Simulation summary

With r2SCAN+rVV10, we obtain for orthorhombic Ag5SrTe4 (Immm) an electric field gradient Vzz at Sr of -1.07 ×10²¹ V/m², a Sr quadrupolar asymmetry parameter ηQ of 0.63, a Sr NQCC (absolute value) of 7.91 MHz and a Sr NQR frequency ν_NQR (highest line) of 1.28 MHz.
Calculations on monoclinic Ir4Ti3Ba2O18 (P21/c) with r2SCAN yield an electric field gradient Vzz at Ba of 5.83 ×10²¹ V/m², a Ba quadrupolar asymmetry parameter ηQ of 0.24, a Ba NQCC (absolute value) of 33.3 MHz and a Ba NQR frequency ν_NQR (highest line) of 16.8 MHz.
Calculations on triclinic BaCu2P2O8 (P-1) with r2SCAN+U yield an electric field gradient Vzz at Ba of 11.4 ×10²¹ V/m², a Ba quadrupolar asymmetry parameter ηQ of 0.63, a Ba NQCC (absolute value) of 65.0 MHz, a Ba NQR frequency ν_NQR (highest line) of 34.6 MHz, an electric field gradient Vzz at Cu of -17.3 ×10²¹ V/m² and a Cu quadrupolar asymmetry parameter ηQ of 0.14.
With r2SCAN, we obtain for tetragonal PdCo2La2P4 (P-4m2) an electric field gradient Vzz at La of 2.27 ×10²¹ V/m², a La quadrupolar asymmetry parameter ηQ of 0.88, a La NQCC (absolute value) of 11.3 MHz and a La NQR frequency ν_NQR (highest line) of 2.22 MHz.
Calculations on K2HgSiS4 (C2) with r2SCAN+rVV10 yield an electric field gradient Vzz at Si of -2.78 ×10²¹ V/m² and a Si quadrupolar asymmetry parameter ηQ of 0.25.
With r2SCAN, we obtain for tetragonal ordered BeTe0.5Se0.5 (P-4m2) an electric field gradient Vzz at Be of -0.04 ×10²¹ V/m², a Be quadrupolar asymmetry parameter ηQ of 0.12, a Be NQCC (absolute value) of 0.051 MHz, a Be NQR frequency ν_NQR (highest line) of 0.026 MHz, an electric field gradient Vzz at Te of 4.92 ×10²¹ V/m² and a Te quadrupolar asymmetry parameter ηQ of 0.00.
With r2SCAN, we obtain for orthorhombic Ga3Pt5Ba (Cmcm) an electric field gradient Vzz at Ba of 2.79 ×10²¹ V/m², a Ba quadrupolar asymmetry parameter ηQ of 0.05, a Ba NQCC (absolute value) of 15.9 MHz and a Ba NQR frequency ν_NQR (highest line) of 7.96 MHz.
Calculations on orthorhombic NiMg2Na2H6 (Pnma) with r2SCAN yield an electric field gradient Vzz at Mg of 1.42 ×10²¹ V/m², a Mg quadrupolar asymmetry parameter ηQ of 0.39, a Mg NQCC (absolute value) of 6.81 MHz, a Mg NQR frequency ν_NQR (highest line) of 1.99 MHz, an electric field gradient Vzz at Ni of -0.49 ×10²¹ V/m² and a Ni quadrupolar asymmetry parameter ηQ of 0.29.
Calculations on LaCmO2Cl2 (P4mm) with r2SCAN yield an electric field gradient Vzz at La of 3.69 ×10²¹ V/m², a La quadrupolar asymmetry parameter ηQ of 0.00, a La NQCC (absolute value) of 18.4 MHz, a La NQR frequency ν_NQR (highest line) of 3.94 MHz, an electric field gradient Vzz at O of -1.07 ×10²¹ V/m² and an O quadrupolar asymmetry parameter ηQ of 0.94.
Calculations on ScPaTi2O8 (I-4) with r2SCAN yield an electric field gradient Vzz at Sc of 0.067 ×10²¹ V/m², a Sc quadrupolar asymmetry parameter ηQ of 0.00, a Sc NQCC (absolute value) of 0.354 MHz, a Sc NQR frequency ν_NQR (highest line) of 0.076 MHz, an electric field gradient Vzz at Pa of -17.1 ×10²¹ V/m² and a Pa quadrupolar asymmetry parameter ηQ of 0.00.
With r2SCAN+U, we obtain for monoclinic NiTi2O10P2 (P21/c) an electric field gradient Vzz at Ni of 1.59 ×10²¹ V/m², a Ni quadrupolar asymmetry parameter ηQ of 1, a Ni NQCC (absolute value) of 6.21 MHz, a Ni NQR frequency ν_NQR (highest line) of 3.58 MHz, an electric field gradient Vzz at Ti of -5.27 ×10²¹ V/m² and a Ti quadrupolar asymmetry parameter ηQ of 0.39.
With r2SCAN, we obtain for orthorhombic Rh2ScGe (Cmcm) an electric field gradient Vzz at Sc of -2.15 ×10²¹ V/m², a Sc quadrupolar asymmetry parameter ηQ of 0.46, a Sc NQCC (absolute value) of 11.4 MHz, a Sc NQR frequency ν_NQR (highest line) of 2.39 MHz, an electric field gradient Vzz at Rh of 5.11 ×10²¹ V/m² and a Rh quadrupolar asymmetry parameter ηQ of 0.22.
With r2SCAN+rVV10, we obtain for trigonal K2CsSb2Br9 (P-3m1) an electric field gradient Vzz at Cs of 0.89 ×10²¹ V/m², a Cs quadrupolar asymmetry parameter ηQ of 0.00, a Cs NQCC (absolute value) of 0.074 MHz, a Cs NQR frequency ν_NQR (highest line) of 0.016 MHz, an electric field gradient Vzz at K of -0.042 ×10²¹ V/m² and a K quadrupolar asymmetry parameter ηQ of 0.00.
Calculations on Rb2CdGaSb2 (Ibam) with r2SCAN+rVV10 yield an electric field gradient Vzz at Rb of 0.25 ×10²¹ V/m², a Rb quadrupolar asymmetry parameter ηQ of 0.40, a Rb NQCC (absolute value) of 0.818 MHz, a Rb NQR frequency ν_NQR (highest line) of 0.420 MHz, an electric field gradient Vzz at Cd of -1.49 ×10²¹ V/m² and a Cd quadrupolar asymmetry parameter ηQ of 0.63.
Calculations on Ni4PdIn (F-43m) with r2SCAN yield an electric field gradient Vzz at Ni of 0.79 ×10²¹ V/m², a Ni quadrupolar asymmetry parameter ηQ of 0.00, a Ni NQCC (absolute value) of 3.09 MHz, a Ni NQR frequency ν_NQR (highest line) of 1.55 MHz, an electric field gradient Vzz at Pd of 0.00 ×10²¹ V/m² and an electric field gradient Vzz at In of 0.00 ×10²¹ V/m².
With r2SCAN, we obtain for orthorhombic Al4Rh3Mn (Pmmm) an electric field gradient Vzz at Mn of -2.90 ×10²¹ V/m², a Mn quadrupolar asymmetry parameter ηQ of 0.07, a Mn NQCC (absolute value) of 23.1 MHz and a Mn NQR frequency ν_NQR (highest line) of 6.93 MHz.